Simulation summary

Q: What does r2SCAN+U give for CaMnO3 in I4/mcm?
A: The density is 4.61 g/cm^3.

Task: estimate the r²SCAN result for AgZn2GaAl in P21/m.
Answer: dNN(Ga–Al) 2.62 Å, closest Zn–Zn contact distance 2.63 Å and dNN(Ag–Ga) 2.66 Å

Q: What does r²SCAN give for Au2NiSn2 in #141?
A: The number of 5p electrons per tin atom in filled states is 2.7 and the band center ε_5p − EF of occupied Sn states is -3.76 eV.

Q: What does r²SCAN give for GaPd4Sn in #62?
A: The Vzz at the Ga nucleus is -1.95 ×10²¹ V/m², the quadrupole asymmetry parameter for gallium is 0.74, the Ga quadrupolar coupling constant CQ (absolute value) is 8.05 MHz, the highest zero-field quadrupole resonance frequency of the Ga nuclei is 4.37 MHz, the Vzz at the Sn nucleus is 13.6 ×10²¹ V/m² and the quadrupole asymmetry parameter for tin is 0.33.

Task: estimate the r2SCAN+rVV10 result for Cs2Pr2Te6Th in #12.
Answer: dNN(Th–Te) 3.14 Å, dNN(Pr–Te) 3.20 Å and dNN(Cs–Te) 3.81 Å

Q: What does r²SCAN give for ordered Ta2W0.5Mo0.5 in #123?
A: The intensity reflection coefficient at 450 nm is 50 %, the intensity reflection coefficient at 550 nm is 52 %, the intensity reflection coefficient at 633 nm is 53 % and the intensity reflection coefficient at 650 nm is 53 %.

Task: estimate the r²SCAN result for Sc2SiO5 (scandium monosilicate) in #141.
Answer: C11 360 GPa, C12 121 GPa, C13 114 GPa, C33 230 GPa, C44 98.3 GPa and C66 91.4 GPa

Q: What does r2SCAN+U give for Cl8NpRb2 in #12?
A: The formation energy relative to the convex hull is 30 meV/atom and the density is 2.44 g/cm^3.